First-principles data

Calculations on YCo$_2$P$_2$ (space group I4/mmm, No. 139) with HSE12s yield a net magnetic moment of 0.46 μB/atom.